First-principles data

crystal	symmetry	system	theory	remark	result
cubic yttrium sesquioxide	-	Al-Al pair (Al_{Y}–Al_{Y}), +1 charge state, spin-1/2, at Y sites with 6 and 6 O neighbors at average distances of 2.28 and 2.28 Å respectively, near-C1 symmetry	HSE06	a lower, rearranged state exists	total spin population on the Al atoms -0.01 electrons; total spin population on the O atoms 1.03 electrons; total spin population on the Y atoms -0.01 electrons
monoclinic HfO2	P21/c	Sn on Hf's site next to Y on Hf's site, charge -1, atom: O with 1 Sn at 1.99 Å, 1 Hf at 2.08 Å and 1 Y at 2.19 Å, 2.0 Å from the defect	r²SCAN ΔSCF	such values missed their lab check	O 1s BE shift referenced to the same crystallographic site in the pristine host -0.38 eV; ΔEB(O 1s) relative to the perfect-crystal O site average -0.63 eV; initial-state O 1s binding-energy shift with respect to the corresponding site in the pristine crystal -0.37 eV; final-state term of the O 1s CLS (referenced to the equivalent site in the defect-free bulk) -0.01 eV
bare Si(111)-(2×2) surface with adatoms	-	reaction P(SiH3)3(g) → P(SiH3)2* + SiH3* (dissociative adsorption; P(SiH3)2 goes to the Si adatom and SiH3 to the Si rest atom) at an adatom and the nearest rest atom (bare Si and bare Si), cell cross-section 1.54 nm² parallel to the surface	r²SCAN+rVV10	-	P-Si bond length of the newly formed bond in the product 2.25 angstrom; new Si-Si bond length in the product 2.35 angstrom
zinc-blende Si0.5Ge0.5	No. 216	O-Ga pair (O_{i}–Ga_{Si}), an ordered alloy, charge -1, Cs symmetry, local vibrational mode: the highest of 3, mainly a stretch of Si-O	RPBE at r²SCAN's lattice	-	harmonic vibrational frequency (64-site supercell, single k-point) 950 cm^-1
bare AlN(10-10)	-	ordered monolayer of the thiol C11H25NS (R-SH → RS* + H*, R = 11-aminoundecyl, H* on a surface anion), 2.59 molecules per nm², 2 per cell	rev-vdW-DF2	not checked against measurements	energy change per molecule on reaction of the gas with the uncoated surface (negative if energy is released) -3.92 eV; SAM formation energy per area vs the unfunctionalized surface and gas-phase precursor (favorable when negative) -10.2 eV/nm²
reaction Ru(hfac)2(CO)2* → Ru(hfac)2(CO)* + CO* on Ru(0001) precovered with 5.0 O per nm²	-	1.59 nm² cell, hfac: hexafluoroacetylacetonate	harmonic transition-state theory on rev-vdW-DF2	this method missed its lab check on clean surfaces' barriers; may be too fast, as any rise to the separated fragments isn't counted	log10 kf(200 °C) in s⁻¹ 11.5; log10 kf(300 °C) in s⁻¹ 11.7; log10 kf(400 °C) in s⁻¹ 11.9
orthorhombic Hf0.5Zr0.5O2(100)/amorphous SiO2 stack	-	Hf atom (bonded to 5 O at 1.99 to 2.46 Å and 2 F at 2.16 to 2.26 Å; bonded to the added F; 0.7 Å into the orthorhombic Hf0.5Zr0.5O2 from the interface) at an O vacancy with added 2 F (charge 0; 0.7 Å into the orthorhombic Hf0.5Zr0.5O2 from the interface) in a stack	HSE06 ΔSCF	atoms' shifts narrowly missed their lab check; one small model of the interface; the alloy is an ordered stand-in; the frozen core made Hf's shifts 21% too large in test molecules	Hf 4f core-level shift (CLS) referenced to the same atom in the defect-free cell 0.73 eV
cyclo[CH2CH2CH2CH2CH2CH2CH2CH2]* on Ir(100)	-	-	r²SCAN+rVV10//rev-vdW-DF2	the same calculation in rev-vdW-DF2 missed its lab check on binding energies	Gibbs free energy change on adsorption (harmonic) at 200 °C and 10 Pa 0.06 eV; Gibbs free energy change on adsorption (harmonic) at 300 °C and 10 Pa 0.32 eV; Gibbs free energy change on adsorption (harmonic) at 400 °C and 10 Pa 0.57 eV
HCOOH adsorption on OH- and H-covered Ge(100)-2×1, one OH and one H per dimer, all OH on the same side of the row	-	coverage 0.78 × 10¹⁴ cm⁻², molecular state	HSE06-D3//r²SCAN+rVV10	not checked against measurements	adsorbate binding energy Eb (more negative = stronger binding) -0.81 eV
the reaction RhF* → Rh* + F* on Rh(111) precovered with 11.9 Zn per nm²	-	1.01 nm² cell	harmonic transition-state theory on rev-vdW-DF2	this method missed its lab check on clean surfaces' barriers	log10 kf(200 °C) in s⁻¹ 10.8; log10 kf(300 °C) in s⁻¹ 11.1; log10 kf(400 °C) in s⁻¹ 11.3
MoSi2 (moly disilicide)	No. 139	free-standing (110) nanofilm (thickness 2.94 nm), 13 atomic layers thick, top surface covered by an ordered fluorine overlayer at 5.6 atoms nm⁻²	r2SCAN	-	relaxed interlayer distance between layers 1 and 2 from the top 2.283 angstrom; relaxed interlayer distance between layers 2 and 3 from the top 2.267 angstrom; relaxed interlayer distance between layers 3 and 4 from the top 2.264 angstrom
gas-phase redistribution reaction Al(C2H5)2(CH3) + Al(CH3)3 → 2 Al(C2H5)(CH3)2	-	-	ωB97M-V//ωB97X-D3(BJ)	not checked against measurements	ΔHr(T = 298 K) -0.4 kJ mol⁻¹; molar Gibbs energy change on reaction at 100 °C and a pressure of 1 bar -5.7 kJ mol⁻¹; molar Gibbs energy change on reaction at 200 °C and a pressure of 1 bar -7.3 kJ mol⁻¹; molar Gibbs energy change on reaction at 300 °C and a pressure of 1 bar -8.8 kJ mol⁻¹; molar Gibbs energy change on reaction at 400 °C and a pressure of 1 bar -10.4 kJ mol⁻¹
β-Si3N4(0001) with a mixed termination of 6.0 NH and 6.0 F per nm²	-	etch step (*N)2SiF2 + HF(g) + H2O(g) → (*N)SiF3 + *NH + H2O(g) (HF breaking the Si-N back bond, with H2O as the proton's relay; once the site has reacted with 1 HF; the site also has a dative bond to *NH2), computational cell spanning 1.50 nm² in the surface plane	r²SCAN+rVV10	other bonds change too	length of the newly formed Si–F bond in the product 1.59 angstrom; length of the newly formed N–H bond in the product 1.01 angstrom
α-cristobalite SiO2(101) with 4.9 single silanols per nm²	-	C atom (in C2H6OSSb; bonded to 2 H, O and C) of the adsorbed product of the step O-Sb(OEt)2* + H2S → O-Sb(OEt)(SH)* + EtOH (earlier: Sb(OEt)3 binds at O-H and loses OEt as EtOH), coverage 0.61 per nm²	PBEsol ΔSCF on r²SCAN+rVV10 geometries	its lab check passed, but had no case like this; the product may have lower forms; less sure, as electrons probably drifted into a level that the hole pulls down	binding energy Eb of the carbon 1s level with respect to the vacuum level of the surface without adsorbates (calibrated to one measured line) 292.05 eV
bare Pt(111)	-	O atom (bonded to C, and to Pt of the surface) of intact adsorbed acetic acid, coverage 0.94 per nm²	r²SCAN ΔSCF on r²SCAN+rVV10 geometries	not checked against measurements	ΔBE(O 1s) vs. O bonded to C in AcOH(g) (adsorbate-free surface work function Φ added) -0.56 eV; O 1s BE shift, initial-state part (adsorbate-free surface WF added, reference: O bonded to C in gas-phase AcOH) 2.61 eV; O 1s BE shift due to final-state effects, referenced to O bound to C in AcOH vapor (WF of the adsorbate-free surface added to the BE) -3.17 eV
ordered In0.125Al0.875N	No. 8	Ce dopant on an In site, chemically ordered alloy	DD-RSH-CAM	less sure for a partly filled d or f shell; not checked against measurements	(+1/0) charge transition level above the VBM 3.28 eV; (+1/0) charge transition level below the CBM 1.94 eV
bare MgO(100)	-	C atom (in a molecule with no bond to the surface; bonded to 2 H and 2 C; one of 2 alike) of intact adsorbed Ru(EtCp)2, coverage 0.71 per nm²	HSE06 ΔSCF on r²SCAN+rVV10 geometries	not checked against measurements	core-level C 1s binding-energy shift (relative to C bonded to 2 H and 2 C in gaseous Ru(EtCp)2) -0.59 eV
zinc-blende indium monophosphide	-	Ge dopant on a P site, spin magnetic moments of 1 and 0 μB in charge states 0 and -1, respectively	r2SCAN	-	mass-weighted atomic displacement between the relaxed 0 and -1 charge states 1.57 amu^½ Å; maximum atomic displacement between charge states 0 and -1 0.06 angstrom
wurtzite InN	P63mc	interstitial O, charge +1, 1 unpaired electron, no free-carrier scattering, averaged over directions	r²SCAN + T-matrix and Boltzmann transport	this method missed its lab check on dopants that give free carriers; the defect's scattering is probably a little low; leaves out scattering by the defect's spin or reorientation; rough, as an atom is too loosely held to be harmonic	number density of defects degrading the 300 K lattice thermal conductivity by 10% 6.2e+18 cm⁻³; number density of defects degrading the 300 K lattice thermal conductivity by 50% 8.5e+19 cm⁻³
reaction Hf(CH3)(Cp)* → Hf(Cp)* + CH3* on Hf/N-terminated HfN(100)	-	-	r²SCAN+rVV10//rev-vdW-DF2	the same calculation in rev-vdW-DF2 missed its lab check	activation barrier relative to the adsorbed reactant 1.21 eV
vacuum-separated HfO2 (-111) slab containing 6 cation layers and constructed from the monoclinic structure (space group P21/c)	-	bare slab, 2 Gd_Hf + 1 V_O per 44 Å² cell, Gd in the 2nd cation layer	r²SCAN+rVV10	not checked against measurements; includes a move of the O vacancy to the surface	shortest Gd–V_O distance 4.56 angstrom
bixbyite In2O3	Ia-3	Mg on In's site next to Si on In's site, charge +1, spin 1/2, on the In site with 6 O at a mean 2.18 Å and the In site with 6 O at a mean 2.19 Å, about C1 symmetry, nucleus: In with 6 O at 2.13 to 2.23 Å, 4.76 Å from the atom with the most spin	HSE06	a lower, rearranged state exists; the isotropic part lacks core polarization	¹¹⁵In HFC tensor principal value closest to zero -12.5 MHz; indium-115 hyperfine tensor eigenvalue with the second-largest absolute value -16.0 MHz; largest-magnitude principal value of the ¹¹⁵In hyperfine tensor -16.1 MHz
Sr and Si co-doped wurtzite GaN (25% and 25% of cation sites, respectively)	-	fully relaxed, single Ga24Sr12Si12N48 SQS	LDA	not checked against measurements; functionals disagree widely	kt2 (electromechanical coupling) 1.2 %
the aqueous cleavage of the Si-O bond of Si(CH3)F2-OSiH3 (a cluster model of a low-k organosilicate) by HF2⁻	-	3 further explicit waters, etchant at 1 mol/L, an alternative to the lowest path found, associative path	PBE0-D3(BJ)/SMD//B3LYP-D4	this method missed its lab check; the vibrations don't confirm a saddle	Gibbs free energy of activation ΔG‡ at 25 °C for the greatest climb from the reactants or any previously reached minimum 58.4 kJ mol⁻¹
a-Al2O3 (7.2 OH/nm²)	-	C atom (bonded to 3 H and N; one of 4 alike) of intact adsorbed Zr(NEtMe)4, adsorbate coverage of 0.45 per nm²	r²SCAN on r²SCAN+rVV10 geometries	one small patch, and a learned potential made the glass; the surface is metastable, as it has a lower form; at best metastable, as a reacted form is lower; a bond of the surface opens	ground-state QTAIM charge of C 0.20 e; Bader charge on C in the core-hole state, including the charge of the hole -0.85 e; increase in the adsorbate's Bader electron population with the core hole (an overestimate of the charge transfer) 0.10; initial-state C 1s CLS range over like atoms (max − min) 0.50 eV
ZrSiO4	I41/amd	Er on Si's site	r2SCAN	this charge state isn't settled	nearest-neighbor Er-O distance (charge state -1) 2.02 angstrom; Er displacement from the ideal lattice site, charge state -1 0.59 angstrom
interstitial O in non-crystalline In-Ga oxide of metal ratio In:Ga = 1:5	-	site where the 0 charge state forms a peroxide anion, each O coordinated to two Ga, at 1.97 and 2.01 Å for one O and 1.92 and 2.02 Å for the other	HSE06 (relaxed in HSE06)	a learned potential made the glass; not checked against measurements, and a related check on crystals missed; one site in one model; includes a lasting rearrangement of the glass; a lower form of another sort isn't counted	(-1/-2) charge transition level below the CBM 2.24 eV; (-1/-2) charge transition level above the VBM 0.84 eV
hydroxylated β-Ga2O3(010), with 5.8 terminal OH and 5.8 bridging OH per nm²	-	reaction O-H* + Ga(tBu)3 → O-Ga(tBu)2* + isobutane (first ligand exchange), 1.37 nm² cell	r²SCAN+rVV10	not checked against measurements	reactant adsorption energy (negative if bound) -1.20 eV; E_rxn (separated products vs. separated reactants) -2.23 eV; best-site reaction energy including product desorption, from separated reactants to separated products (best of the sites found) -2.47 eV; product-complex energy relative to the separated reactants (products adsorbed, not yet desorbed) -2.57 eV; ΔE_des of the gaseous product 0.34 eV
Al3Hf	No. 139	D0_22 structure	PBEsol + non-self-consistent spin-orbit coupling on rescaled r²SCAN geometries	-	Fermi-level density of states D(EF) of the bulk crystal 0.309 states/(eV atom)
W-site Hf in amorphous WSi2	-	site average	RPBE on r²SCAN geometries	not checked against measurements; a learned potential made the glass; other atoms move most in some hops; sites were chosen for an easy hop of the host's atom	hopping barrier to a neighbouring vacant W site 0.74 eV
bare diamond(100), with symmetric dimers (2×1)	-	C atom (bonded to 3 H and C; C-C 1.51 Å) of intact adsorbed acetylacetone (enol), coverage 0.99 per nm²	PBEsol ΔSCF on r²SCAN+rVV10 geometries	not checked against measurements; at best metastable, as a reacted form is lower	C 1s core-level shift with respect to C bound to 3 H and one C in gas-phase acetylacetone, 1.50 Å from its non-hydrogen neighbour -1.17 eV
4H-carborundum	-	Pd dopant on a Si site, 4H polytype, charge 0, spin 1, on the hexagonal site of Si, about Cs symmetry, nucleus: C with 4 Si at 1.88 to 1.89 Å, 4.76 Å from the atom with the most spin, mean of 3 alike	r²SCAN on HSE06 geometries	the ground state is unsure	Voronoi spin population of the atom 0.028 electrons